{"formula": "(11-20) NiAs-type CoSb surface", "case": "film 5.7 angstroms in thickness", "xc": "HSE", "calculated band gap [eV]": 0.00}